First-principles data

| Formula | Space group | Functional | Compression modulus [GPa] | expt. |
|---|---|---|---|---|
| MnLi6Cl8 | Fm-3m, cubic | PBE | 28 | - |
| Cu | Fm-3m | GFN1-xTB (tight binding) | 72 | bulk modulus = 137 GPa (300 K) |
| WMoO6 | P21 | PBEsol | 48 | - |
| fluorite-type PtSn2 | Fm-3m | PBEsol | 107 | - |